Q: What does r²SCAN give for KCdClBr2 in P21/m?
A: The lowest optical phonon at the zone centre (negative if imaginary) is 41.16 cm⁻¹, the mean electronic relative permittivity is 3.070 and the long-wavelength refractive index (mean over directions) is 1.752.

Q: What does r²SCAN give for zincblende cadmium monosulfide in #216 (shear strain of +3% between the [110] and [001] directions)?
A: The lowest optical phonon at the zone centre (negative if imaginary) is 228.8 cm⁻¹, the mean lattice thermal conductivity at 300 K is 14.81 W/(m K) and the mean lattice thermal conductivity at 300 K with a single isotope of each element is 15.59 W/(m K).
Experimentally, unstrained CdS (wurtzite, P63mc) has a thermal conductivity of 0.16 W/(cm K) (298 K).

Task: estimate the PBEsol result for orthorhombic Pt$_2$Nb in #71 (+3% uniaxial deformation along [010], cell otherwise fixed).
Answer: lowest optical phonon at the zone centre (negative if imaginary) 96.15 cm⁻¹

Q: What does PBEsol give for monoclinic HfSiC$_2$ in #8?
A: The lowest optical phonon at the zone centre (negative if imaginary) is 64.14 cm⁻¹.

Task: estimate the r²SCAN result for Pd8SnGe in C2/m.
Answer: lowest optical phonon at the zone centre (negative if imaginary) 61.81 cm⁻¹

Q: What does PBEsol give for rhombohedral ordered Cd$_{0.5}$Hg$_{0.25}$Zn$_{0.25}$S in #160 (uniaxially strained by +1% along [1-100])?
A: The lowest optical phonon at the zone centre (negative if imaginary) is 26.23 cm⁻¹.

Task: estimate the r²SCAN result for NaAlSiSe4 in I-4.
Answer: lowest optical phonon at the zone centre (negative if imaginary) 64.70 cm⁻¹

Task: estimate the PBEsol result for trigonal Bi$_2$Mn$_2$Ba in #164 (remark: not the ground state).
Answer: lowest optical phonon at the zone centre (negative if imaginary) 39.22 cm⁻¹

Task: estimate the PET-OMat-S+D3(BJ) (machine-learned potential) result for YScIn2N4 in I4/mmm.
Answer: lowest optical phonon at the zone centre (negative if imaginary) 75.10 cm⁻¹

Q: What does r²SCAN give for wurtzite indium monoarsenide in #186 (+2% uniaxial deformation along [11-20], cell otherwise fixed)?
A: The lowest optical phonon at the zone centre (negative if imaginary) is 42.82 cm⁻¹.

Task: estimate the r²SCAN result for monoclinic Ga$_2$PtRh$_3$ in #10 (+3% equibiaxial strain in (001), other strain components zero).
Answer: lowest optical phonon at the zone centre (negative if imaginary) 53.85 cm⁻¹

Task: estimate the PET-OMat-S (machine-learned potential) result for Ga3AlPSb3 in Amm2.
Answer: lowest optical phonon at the zone centre (negative if imaginary) 36.45 cm⁻¹

Q: What does PBEsol give for orthorhombic zirconium orthogermanate (ZrGeO$_4$) in #65 (6 GPa)?
A: The lowest optical phonon at the zone centre (negative if imaginary) is 97.08 cm⁻¹.

Q: What does AM05 give for MnRuAuAl in F-43m?
A: The lowest optical phonon at the zone centre (negative if imaginary) is 141.3 cm⁻¹.

Q: What does MACE-MPA-0 (machine-learned potential) give for Ti2VGe2Si4 in C222?
A: The lowest optical phonon at the zone centre (negative if imaginary) is 139.2 cm⁻¹.

Task: estimate the PBEsol result for hexagonal Cu$_3$Pt$_2$Sr in #191 (lattice parameters set to SrPt$_2$Au$_3$ values).
Answer: lowest optical phonon at the zone centre (negative if imaginary) 36.59 cm⁻¹

Q: What does PBEsol give for monoclinic Ta$_6$O in #12 (15 GPa)?
A: The lowest optical phonon at the zone centre (negative if imaginary) is 98.21 cm⁻¹.

Q: What does PBEsol give for tetragonal ordered In$_{0.5}$Al$_{0.5}$P in #122 (+1.5% equibiaxial strain in (001))?
A: The lowest optical phonon at the zone centre (negative if imaginary) is 80.65 cm⁻¹.

Q: What does PBEsol give for rhombohedral ScCdS$_2$ in #166?
A: The lowest optical phonon at the zone centre (negative if imaginary) is 70.14 cm⁻¹.

Task: estimate the PET-OMAD-S (machine-learned potential) result for hexagonal RbCsS in #194.
Answer: lowest optical phonon at the zone centre (negative if imaginary) 25.27 cm⁻¹

Q: What does r²SCAN give for rhombohedral ScRbTe$_2$ in #166 (uniaxially strained by +1% along [1-100])?
A: The lowest optical phonon at the zone centre (negative if imaginary) is 67.26 cm⁻¹, the mean electronic relative permittivity is 6.858 and the long-wavelength refractive index (mean over directions) is 2.619.

Q: What does PBEsol give for hexagonal SnAu$_2$Ba$_2$As in #187?
A: The lowest optical phonon at the zone centre (negative if imaginary) is 41.52 cm⁻¹, the resistivity from phonons at 300 K (in the basal plane) is 83.05 μΩ cm, the resistivity from phonons at 300 K (along c) is 1303 μΩ cm, the electron-phonon coupling constant λ is 0.705 and the electrons' mean free path at 300 K is 3.333 nm.

Task: estimate the PBEsol result for monoclinic ordered Si$_{0.5}$Ge$_{0.5}$ in #4 (uniaxially strained by -2% along [100]).
Answer: lowest optical phonon at the zone centre (negative if imaginary) 61.65 cm⁻¹, mean electronic relative permittivity 28.81 and long-wavelength refractive index (mean over directions) 5.368

Task: estimate the PBEsol result for In2Ga2PSb3 in P3m1.
Answer: lowest optical phonon at the zone centre (negative if imaginary) 26.66 cm⁻¹